{"compound": "AlTa2O6", "space_group": "Cmmm", "method": "r2SCAN", "bulk modulus [GPa]": 254}
{"compound": "orthorhombic perovskite strontium zirconium oxide", "space_group": "Pnma", "method": "r2SCANh", "static dielectric constant": 34, "experiment": "static permittivity 30 (perovskite, ceramic)"}